Calculated properties

amorphous InGaZnO4 (cooled at 3 K/ps), O atom (neighbours Ga at 1.82 Å (which has 4 O), In at 2.02 Å (4 O), Zn at 2.02 Å (5 O); 2.89 Å from the defect) at interstitial H (charge -1; as H on metal; nearest metals Zn at 1.6 Å, In at 1.8 Å, In at 3.4 Å, In at 3.4 Å and Zn at 3.4 Å) / HSE06 ΔSCF on r2SCAN geometries (remark: not checked against measurements; a learned potential made the glass; usually not the lowest form at this charge; includes a lasting rearrangement of the glass; without the cell's charged background, about 0.2 eV higher per unit of positive charge) / O 1s XPS binding energy shift vs. the mean over O atoms in the defect-free film -0.60 eV